formula, space group, functional, D_calc [g/cm3], formation energy with respect to competing phases [meV per atom], D(EF) [per eV per atom]
LaPd6Sn4, P-6m2, DFT-PBEsol, 9.92, 26, 0.58